First-principles data

With r2SCAN meta-GGA, we obtain for the 99Ru Mössbauer spectrum of Y2RuPd in P4/mmm a Ru Mössbauer isomer shift with respect to ruthenium metal of -0.13 mm/s, a quadrupolar coupling constant at the Ru nucleus of 0.32 mm/s, a zz component of the Ru electric-field-gradient tensor in its principal axis system of 4.17 ×10²¹ V/m² and a (Vxx − Vyy)/Vzz at the Ru site of 0.00.